DFT results

Calculations on WMoN$_2$ (space group Pmm2) with PET-OMat-S (machine-learned potential) yield an energy of formation of -0.31 eV per atom.